Simulation summary

compound; space group; functional; V_MLIP (MLIP-relaxed geometry, not DFT-relaxed) [A^3/atom]; MLIP formation energy (MLIP-relaxed structure, no DFT relaxation) [eV atom⁻¹]; ΔE_MLIP vs. competing phases (MLIP-relaxed, not DFT-relaxed) [meV atom⁻¹]
Ag3O2 (silver oxide); R-3m; a learned potential, on a structure that the potential relaxed and DFT didn't; 15.65; 0.111; 184
HfTiNb4 intermetallic; P-3m1; a learned potential, on a structure that the potential relaxed and DFT didn't; 18.39; 0.046; 46
ScZrGa intermetallic; P6_3/mmc; a learned potential, on a structure that the potential relaxed and DFT didn't; 19.90; -0.424; 82
ScBe2H; P4/nmm; a learned potential, on a structure that the potential relaxed and DFT didn't; 10.26; -0.248; 134
HfTiCu intermetallic; Imma; a learned potential, on a structure that the potential relaxed and DFT didn't; 16.96; 0.016; 130
O11P2Si2Zn2; P1; a learned potential, on a structure that the potential relaxed and DFT didn't; 14.14; -2.617; 33
Pb3Bi2O3; P21/m; a learned potential, on a structure that the potential relaxed and DFT didn't; 25.92; -0.768; 80
Li5BeInB3; Pmm2; a learned potential, on a structure that the potential relaxed and DFT didn't; 13.37; -0.019; 204
F2PbTe2Tl; P4mm; a learned potential, on a structure that the potential relaxed and DFT didn't; 26.55; -1.153; 89
I5K3NNa3O2; Cm; a learned potential, on a structure that the potential relaxed and DFT didn't; 31.33; -1.394; 66
YCuCl (yttrium copper chloride); P-3m1; a learned potential, on a structure that the potential relaxed and DFT didn't; 22.76; -1.229; 85
Nd3MgAs5 (neodymium magnesium arsenide); P6_3/mcm; a learned potential, on a structure that the potential relaxed and DFT didn't; 21.74; -1.138; 159